{"compound": "CoGaSn", "space_group": "F-43m", "method": "N12", "D(E) averaged from about 0.2 eV below to about 0.2 eV above EF [states/eV per atom]": 0.639, "average Fermi velocity [10⁵ m/s]": 6.327}
{"compound": "YSc₂AlN₄", "space_group": "#166", "system": "+0.8% (101̄0) biaxial strain", "method": "r2SCAN+D3(BJ)-ATM", "atomic volume [Å3/atom]": 11}
{"compound": "MgTiO3", "space_group": "C2/m", "measured": "MgTiO3 (ilmenite structure, R-3): longitudinal speed of sound 8.38 km/s (polycrystal)", "method": "PBEsol", "hole effective mass mh* harmonically averaged over directions [mₑ]": 2.522, "Hill shear modulus [GPa]": 56.47, "E_Hill [GPa]": 146.2, "Poisson's ratio (Hill)": 0.295, "polycrystalline longitudinal elastic wave velocity vl [km s⁻¹]": 7.467}
{"compound": "NbWSSe₃", "space_group": "#156", "method": "rVV10", "softest optical mode frequency at q = 0 (negative if unstable) [cm⁻¹]": 20.91}
{"compound": "Pd2InCu3", "space_group": "P4/mmm", "method": "r2SCAN+SOC", "atomic volume [Å3/atom]": 14}
{"compound": "BaAu₂GaGe", "space_group": "#22", "method": "HSE06", "calculated E_gap [eV]": 0.0}
{"compound": "Ca2Pd2In", "space_group": "Immm", "method": "r2SCAN+rVV10", "D(E) averaged from about 0.2 eV below to about 0.2 eV above EF [states/eV per atom]": 0.544}
{"compound": "ScHfN₂", "space_group": "#166", "method": "HSE06", "calculated E_gap [eV]": 0.0}